Calculated properties

| Compound | System | Method | Result |
|---|---|---|---|
| the first transition state in the aqueous cleavage of the Si-N bond of Si(OH)3-NHSiH3 (a cluster model of silicon nitride) by HO2⁻ (keeping its O-O bond) | 3 further explicit waters, etchant at 1 mol/L, associative path; at this point: Si-O forms | B3LYP-D4/C-PCM | r(Si–N_leaving) 1.735 angstrom; magnitude of the imaginary wavenumber 137 1/cm; Si-O distance (forming bond) 2.406 angstrom; angle between the forming bond and the leaving-group bond 83 ° |
| first transition state in the aqueous cleavage of the Si-N bond of Si(NH2)-NH at a corner of the cage Si4(NH)6, whose other corners bear H (a cluster model of silicon nitride) by water (helped by H3PO4) | 3 further explicit waters, etchant at 1 mol/L, associative path; at this point: Si-O forms | B3LYP-D4/C-PCM | r(Si–N_leaving) 1.860 angstrom; magnitude of the imaginary wavenumber 58 1/cm; Si-O distance (forming bond) 2.662 angstrom; angle between the forming bond and the leaving-group bond 179 ° |
| second transition state in the aqueous cleavage of the Si-N bond of Si(OH)3-NHSiH3 (a cluster model of silicon nitride) by HF with H3O⁺ | 3 further explicit waters, etchant at 1 mol/L, its parts already together, associative path; at this point: Si-N breaks | B3LYP-D4/C-PCM | r(Si–N_leaving) 2.421 angstrom; magnitude of the imaginary wavenumber 152 1/cm |
| first transition state for cleavage of the Si-N bond in the silicon nitride cluster model Si(NHSiH₃)₂(NH₂)-NHSiH₃ by aqueous HF₂⁻ | 3 further explicit waters, etchant at 1 mol/L, associative path; at this point: Si-F forms | B3LYP-D4/C-PCM | r(Si–N_leaving) 1.707 angstrom; magnitude of the imaginary wavenumber 92 1/cm; Si-F distance (forming bond) 2.389 angstrom; angle between the forming bond and the leaving-group bond 77 ° |
| fourth transition state in the aqueous cleavage of the Si-N bond of Si(NH2)3-NHSiH3 (a cluster model of silicon nitride) by water (helped by H3PO4) | 3 further explicit waters, etchant at 1 mol/L, associative path; at this point: H transfer | B3LYP-D4/C-PCM | r(Si–N_leaving) 1.804 angstrom; magnitude of the imaginary wavenumber 982 1/cm |
| the fifth intermediate in the aqueous cleavage of the Si-N bond of Si(NH2)2(OH)-N(SiH3)2 (a cluster model of silicon nitride) by HF | 3 further explicit waters, etchant at 1 mol/L, associative path; at this point: adduct | B3LYP-D4/C-PCM | r(Si–N_leaving) 2.087 angstrom; new Si–F bond length 1.740 angstrom; new bond–leaving group bond angle 86 ° |
| first intermediate in the aqueous cleavage of the Si-N bond of Si(NHSiH3)2F-NHSiH3 (a cluster model of silicon nitride) by H2O2 (keeping its O-O bond) | 3 further explicit waters, etchant at 1 mol/L, associative path; at this point: adduct | B3LYP-D4/C-PCM | r(Si–N_leaving) 1.786 angstrom; new Si–O bond length 1.832 angstrom; new bond–leaving group bond angle 92 ° |
| second transition state in the aqueous cleavage of the Si-N bond of Si(OH)3-N(SiH3)2 (a cluster model of silicon nitride) by NH2OH (by its O) | 3 further explicit waters, etchant at 1 mol/L, associative path; at this point: H transfer | B3LYP-D4/C-PCM | r(Si–N_leaving) 1.967 angstrom; magnitude of the imaginary wavenumber 1050 1/cm |
| the third transition state in the aqueous cleavage of the Si-N bond of Si(OSiH3)2(NH2)-NHSiH3 (a cluster model of silicon oxynitride) by OH⁻ | 3 further explicit waters, etchant at 1 mol/L, associative path; at this point: Si-N breaks | B3LYP-D4/C-PCM | r(Si–N_leaving) 2.459 angstrom; magnitude of the imaginary wavenumber 117 1/cm |
| third activated complex formed as the OH⁻ ion breaks the Si–N bond of Si(NH₂)₂F-NHSiH₃ (a cluster mimicking silicon nitride) in aqueous solution | 1 further explicit water, etchant at 1 mol/L, associative path; at this point: Si-N breaks and H transfer | B3LYP-D4/C-PCM | r(Si–N_leaving) 2.368 angstrom; magnitude of the imaginary wavenumber 139 1/cm |
| third transition state in the aqueous cleavage of the Si-N bond of Si(NH2)2-NH in the ring Si(NH2)2NH(SiH2NH) (a cluster model of silicon nitride) by water (helped by H3PO4) | 3 further explicit waters, etchant at 1 mol/L, associative path; at this point: 2 H transfers | B3LYP-D4/C-PCM | r(Si–N_leaving) 2.041 angstrom; magnitude of the imaginary wavenumber 850 1/cm |
| sixth transition state in the aqueous cleavage of the Si-N bond of Si(NH2)2F-N(SiH3)2 (a cluster model of silicon nitride) by water (helped by H3PO4) | 3 further explicit waters, etchant at 1 mol/L, associative path; at this point: H transfer | B3LYP-D4/C-PCM | r(Si–N_leaving) 1.903 angstrom; magnitude of the imaginary wavenumber 994 1/cm |
| first transition state in the aqueous cleavage of the Si-N bond of Si(NH2)2F-NHSiH3 (a cluster model of silicon nitride) by F⁻ with NH4⁺ | 3 further explicit waters, etchant at 1 mol/L, its parts already together, associative path; at this point: Si-F forms | B3LYP-D4/C-PCM | r(Si–N_leaving) 1.720 angstrom; magnitude of the imaginary wavenumber 97 1/cm; Si-F distance (forming bond) 2.474 angstrom; angle between the forming bond and the leaving-group bond 80 ° |
| the first intermediate in the aqueous cleavage of the Si-N bond of Si(NH2)F2-N(SiH3)2 (a cluster model of silicon nitride) by OH⁻ | 3 further explicit waters, etchant at 1 mol/L, associative path; at this point: adduct | B3LYP-D4/C-PCM | r(Si–N_leaving) 1.760 angstrom; new Si–O bond length 1.695 angstrom; new bond–leaving group bond angle 118 ° |
| first intermediate (IM1) in the aqueous reaction of the OH⁻ ion with Si(OH)₃-NH₂ (silicon nitride cluster model, Si-N cleavage) | 3 further explicit waters, etchant at 1 mol/L, associative path; at this point: adduct | B3LYP-D4/C-PCM | r(Si–N_leaving) 1.760 angstrom |
| third transition state in the aqueous cleavage of the Si-N bond of Si(NH2)2-NH in the ring Si(NH2)2NH(SiH2NH)2 (a cluster model of silicon nitride) by HF with H3O⁺ | 3 further explicit waters, etchant at 1 mol/L, its parts already together, associative path; at this point: 2 H transfers | B3LYP-D4/C-PCM | r(Si–N_leaving) 1.797 angstrom; magnitude of the imaginary wavenumber 607 1/cm |